1. SiO2(101) (α-cristobalite, 4.9 single silanols/nm²), band of the Si-O stretch of OH bonded to Si (mixed with the motion of the slab's own bonds; the higher in wavenumber of 2 such; 2 modes per cell) at the reacting site after the step O-SiMe3* + HfCl4 → O-HfCl3* + SiMe3Cl (earlier: SiMe3(NMe2) binds at O-H and loses NMe2 as HNMe2), supercell cross-section 1.6 nm²: DFT-PBEsol (remark: not checked against measurements; the product may have lower forms; rough, from few k-points) infrared intensity (per cell, summed over both in-plane directions) 170 km/mol